According to SevenNet-l3i5 (machine-learned potential), Hg substituting for Al (site 1 of 2) in InGaAlP3 in P3m1 (1 in 6) has a substitution energy E_sub of 1.77 eV. At the DFT-PBEsol level, B substituting for O in NbO in Pm-3m (1 in 12) shows a substitution energy E_sub of 6.03 eV. According to MACE-MPA-0 (machine-learned potential), a silver atom occupying a platinum lattice site (AgPt) (11-fold site) in Pt2Si (diplatinum silicide) in P31m (1 of 18 replaced) has a substitution energy E_sub of 0.57 eV. At the PBE+D4 level, an oxygen atom occupying a nitrogen lattice site (ON) (site 1 of 2) in beta-silicon nitride (1 of 24 replaced) (remark: doubtful: it includes the strain energy of another functional's geometry) shows a substitution energy E_sub of 1.25 eV. According to DFT-r2SCAN, a phosphorus atom occupying a selenium lattice site (PSe) (site 4 of 5) in a sheet of Sn3SSe5 (1 of 15 replaced) has a substitution energy E_sub of 2.20 eV. At the PET-OMAD-S (machine-learned potential) level, an indium atom occupying a rhodium lattice site (InRh) (site 1 of 2) in Rh3IrO8 in C2/m (1 of 6 replaced) shows a substitution energy E_sub of -0.51 eV. At the PET-OMAD-S (machine-learned potential) level, a boron atom occupying a silicon lattice site (BSi) in SnGeSi in P-3m1 (1 of 8 replaced) shows a substitution energy E_sub of 1.13 eV. According to PBEsol+D3(BJ), an aluminum atom occupying a gallium lattice site (AlGa) in In3GaSe2S2 in P3m1 (doped at 1 in 4, biaxially strained by -3% in the (0001) plane) (remark: doubtful: it includes the strain energy of another functional's geometry) has a substitution energy E_sub of -0.22 eV. According to PBE+D3(BJ), a selenium atom occupying a tellurium lattice site (SeTe) in HfSiTe (hafnium silicon telluride) in P4/nmm (1 of 8 replaced) has a substitution energy E_sub of -0.82 eV. According to optB88-vdW, a gold atom occupying a ruthenium lattice site (AuRu) in RuGe in Pm-3m (1 of 16 replaced) (remark: doubtful: it includes the strain energy of another functional's geometry) has a substitution energy E_sub of 1.69 eV. At the DFT-r2SCAN level, a lead atom occupying an indium lattice site (PbIn) (site 2 of 4) in In4Ga3AlN8 in P3m1 (1 of 12 replaced) shows a substitution energy E_sub of 2.36 eV. At the rev-vdW-DF2 level, an aluminum atom occupying a silicon lattice site (AlSi) (next to 5 Si and 5 W) in W3MoSi8 in Pmmm (1 of 16 replaced) (remark: doubtful: it includes the strain energy of another functional's geometry) shows a substitution energy E_sub of 0.05 eV.